Formula & Symmetry & Functional & Minimum platinum–copper bond distance d$_{min}$ [Å] & Minimum platinum–zinc bond distance d$_{min}$ [Å] \\
\hline
tetragonal Cu3 Pt4 Zn1 & I4/mmm, #139 & r²SCAN & 2.63 & 2.64 \\